DFT results

formula; case; functional; remark; intrinsic coercive field from the maximum slope of the switching path, forward [MV/cm]; intrinsic E_c from the steepest slope of the path (backward) [MV/cm]
Ti-doped polar orthorhombic ZrO2 (Pca2₁) with Ti on 6.25% of cation sites; (001) film at -1% biaxial strain, one quasi-random Zr30Ti2O64 cell, uniform polarization reversal with oxygen crossing the cation planes, through Pbcm; PBEsol; "the same calculation in r2SCAN+rVV10 missed its lab check; real films switch at far lower fields"; 13.6; 13.6
wz-AlN:Mg,Ta with 8.33% Mg and 4.17% Ta as percentages of all cation sites; stress-free, one quasi-random Al42Mg4Ta2N48 cell, uniform polarization reversal through the layered hexagonal structure; PBEsol; "the same calculation in r2SCAN+rVV10 missed its lab check; real films switch at far lower fields"; 20.5; 21.2
polar orthorhombic (Pca21) ZrO2 with Lu on 12.5% of the cation sites and Ta on 12.5% of the cation sites; stress-free, one quasi-random Zr24Lu4Ta4O64 cell, uniform polarization reversal with oxygen crossing the cation planes, through Pbcm; PBEsol; "the same calculation in r2SCAN+rVV10 missed its lab check; real films switch at far lower fields"; 15.5; 16.3
polar orthorhombic (Pca21) HfO2 with Al on 6.25% of the cation sites and compensating vacancies on 1.56% of the O sites, with the dopants filling adjacent cation planes in turn, normal to the polar phase's c axis; stress-free, Hf30Al2O63 cell, uniform polarization reversal with the polar and spacer layers swapping roles; r²SCAN+rVV10; "this method missed its lab check; another path to the same state is lower; real films switch at far lower fields"; 14.1; 10.9